AM05 gives the point defect Hf_Sc in CrB-type scandium monosilicide [Cmcm] (site fraction 1/14) (remark: doubtful: it includes the strain energy of another functional's geometry) a ΔE_sub of 0.06 eV.